Crystal	Space group	Method	ΔHf [eV/atom]
HfSiTe₄	Cmc2₁, no. 36	rev-vdW-DF2	-0.4
inverse spinel dizinc stannate	P4₁22, no. 91	r2SCAN+rVV10	-1.8
Ti₃Ni₂Zn₃	P4/mmm, no. 123	DFT (r2SCAN)	-0.3
Bi₃AuO₆	P2/m, no. 10	DFT (r2SCAN)	-1.0
TbPt₂Al	Pnma, no. 62	DFT (r2SCAN)	-1.2
Mg₂NbN₃	C2/c, no. 15	DFT (r2SCAN)	-1.2
NaCu₁₅Al₁₆Se₂₄S₈	P1, no. 1	B3LYP	-1.0
Heusler Au₂ZrIn	-	r2SCAN+rVV10	-0.5